Within hybrid DFT (HSE06), Cu on Zn's site in wurtzite ZnO (P63mc) (charge +1, spin 1, about C1 symmetry, nucleus: Zn with 4 O at 1.95 to 2.04 Å, 3.21 Å from the atom with the most spin) (remark: the isotropic part lacks core polarization) is found to have an isotropic part of the zinc-67 hyperfine coupling of -3.44 MHz and a ⁶⁷Zn dipolar hyperfine coupling T (A∥ = a$_{iso}$ + 2T) of 0.53 MHz.
Within PBEsol on HSE06 geometries, Ir at the Ga position (Ir$_\text{Ga}$) in indium gallium zinc oxide (InGaZnO$_4$) (P2/m) (Ga and Zn ordered in rows, charge +1, spin 1/2, about Cs symmetry, nucleus: Zn with 4 O at 1.95 to 2.05 Å, 3.45 Å from the atom with the most spin, mean of 2 alike) (remark: the isotropic part lacks core polarization) is found to have an isotropic part of the zinc-67 hyperfine coupling of 11.8 MHz and a ⁶⁷Zn dipolar hyperfine coupling T (A∥ = a$_{iso}$ + 2T) of 1.38 MHz.